First-principles data

| Formula | Space group | Method | Result | measured |
|---|---|---|---|---|
| tetragonal Nb5As4 | No. 87 | r²SCAN | ρ 7.46 g/cm3; signed distance to the hull of all other phases (positive above) 30 meV per atom; cohesive energy 5.56 eV atom⁻¹; electronic density of states at the Fermi level N(E_F) 0.34 per eV per atom | - |
| tetragonal GaRe2Ti3 | No. 123 | r²SCAN | ρ 10.66 g/cm3; signed distance to the hull of all other phases (positive above) -6 meV per atom; cohesive energy 5.88 eV atom⁻¹; electronic density of states at the Fermi level N(E_F) 0.63 per eV per atom | - |
| CsCl-type YSb | - | r²SCAN | ρ 6.36 g/cm3; signed distance to the hull of all other phases (positive above) 457 meV per atom; electronic density of states at the Fermi level N(E_F) 0.50 per eV per atom | YSb (Fm-3m): density 5.97 g/cm³ (298 K) |
| orthorhombic LaTl2Br5 | No. 62 | r²SCAN | ρ 5.88 g/cm3; signed distance to the hull of all other phases (positive above) -35 meV per atom; cohesive energy 3.52 eV atom⁻¹ | LaTl2Br5 (Pnma): density 5.98 g/cm³ (single crystal, Ce-doped) |
| monoclinic SiBCNH3Cl5 | No. 11 | r²SCAN | ρ 1.76 g/cm3; signed distance to the hull of all other phases (positive above) 112 meV per atom; cohesive energy 3.96 eV atom⁻¹ | - |
| TiTa2O6 | P42/mnm | r²SCAN | ρ 8.05 g/cm3; signed distance to the hull of all other phases (positive above) 23 meV per atom; cohesive energy 7.20 eV atom⁻¹; electronic density of states at the Fermi level N(E_F) 0.07 per eV per atom | - |
| cubic FeCu5O8 | No. 216 | r²SCAN+U+rVV10 | ρ 5.95 g/cm3; signed distance to the hull of all other phases (positive above) 82 meV per atom | - |
| orthorhombic Bi7Nd3 | No. 71 | r²SCAN+rVV10 | ρ 9.87 g/cm3; signed distance to the hull of all other phases (positive above) 21 meV per atom; electronic density of states at the Fermi level N(E_F) 0.52 per eV per atom | - |